| formula | space group | system | functional | remark | result |
|---|---|---|---|---|---|
| Ba2NiF6 | P-3m1 | - | DFT-PBEsol | - | magnetic moment 0.22 μB per atom |
| ordered GaP0.2As0.4Sb0.4 | I-4m2 | - | r2SCAN+SOC | doubtful: it includes the strain energy of another functional's geometry | formation energy -0.33 eV per atom |
| Li2GeS3 | Imm2 | - | DFT-HSE06 | - | hole mass (harmonic mean over directions) 1.029 m_e |
| Pt8Sb | I4/mmm | neutral V_Pt (next to 11 Pt and 1 Sb), antimony-rich, 27 atoms/cell | DFT-r2SCAN | - | formation energy 0.67 eV |
| A15 V3Ge | - | neutral v_Ge, supercell size: 32 atoms | DFT-HSE06 | - | density of states within about 0.4 eV of the Fermi level 0.868 states/eV per atom |
| CaFeNiSi2(100) surface | I-4m2 | 11.6 Å thick layer | DFT-r2SCAN | doubtful | calculated band gap 0.00 eV |
| Cs2AgCl(001) surface | Cmcm | 4.9 Å thick layer | DFT-PBEsol | - | ionization energy 2.48 eV |
| TaW3S5Te3 | Pm | - | r2SCAN+rVV10 | - | density of states within about 0.4 eV of the Fermi level 0.371 states/eV per atom |
| WRh3 | P63/mmc | V substituting for W, 1 in 6 | DFT-r2SCAN | - | density of states within about 0.4 eV of the Fermi level 0.687 states/eV per atom |
| LaZnSi(11-20) surface | P-6m2 | 4.2 Å thick layer | DFT-r2SCAN | - | work function 3.36 eV |
| Pb3SnSeTe3 | P4mm | S_Te (next to 6 Pb), 1 out of 12 | vdW-DF | - | calculated widest gap near the Fermi level 0.214 eV; calculated gap between filled and empty levels 0.214 eV |
| CoAl2 | Fm-3m | - | DFT-HSE06 | - | density of states within about 0.4 eV of the Fermi level 0.453 states/eV per atom |
| ordered Ge1.75Si1.25C | P1 | P_C (site 1 of 4), 1 out of 8 | DFT-PBEsol | - | substitution energy -1.08 eV |
| ordered Mg0.8Zn0.2In(110) surface | P4/mmm | 4.5 Å thick layer | DFT (LDA) | doubtful: it includes the strain energy of another functional's geometry | surface energy 0.72 J/m² |
| Ba2FeGe2O7 | P-421m | neutral Fe vacancy, 48-atom cell | DFT-r2SCAN | - | net spin moment of the cell 14 μB; largest spin moment on one atom 3.814 μB |
| Ra2Sn | Fm-3m | - | DFT-HSE06 | - | calculated smallest direct gap 0.523 eV |
| MnB | Cmcm | (001) surface, 13.2 Å film | DFT-PBEsol | - | surface energy 3.52 J/m² |
| TaPd | P4/nmm | Mn_Pd, 1 out of 16 | DFT-r2SCAN | - | substitution energy 1.60 eV |
| Ba2Pd4InSn3 | P-4m2 | neutral V_Pd (site 2 of 3), 30-atom supercell, elemental reference states | r2SCAN+SOC | doubtful: it includes the strain energy of another functional's geometry | formation energy 1.23 eV |
| Cu2SnCl6 | - | sheet | HSE12s | doubtful | calculated widest gap near the Fermi level 2.986 eV |
| Ti2NbCN2 | I4mm | neutral V_Ti (next to 1 C and 5 N), supercell size: 54 atoms | r2SCAN+rVV10 | - | density of states within about 0.4 eV of the Fermi level 0.319 states/eV per atom |
| Ca2Ni | Pnma | - | HSE12s | - | density of states within about 0.4 eV of the Fermi level 0.583 states/eV per atom |
| CrPd5P | P4/mmm | neutral V_Pd (12-fold site), supercell size: 28 atoms | DFT-PBEsol | - | density of states within about 0.4 eV of the Fermi level 0.718 states/eV per atom; spin polarisation near the Fermi level 66.99 %; net spin moment of the cell 13.5 μB; largest spin moment on one atom 3.228 μB |
| Hf4Ru5Zn | P4/mmm | neutral V_Ru (14-fold site), 40-atom supercell, elemental reference states | PET-OMat-S (machine-learned potential) | - | formation energy 2.48 eV |